Computed values

Calculations on monoclinic Zn2Sn2GeO8 (C2/m) with MACE-MPA-0 (machine-learned potential) yield a formation energy of -1.64 eV/atom.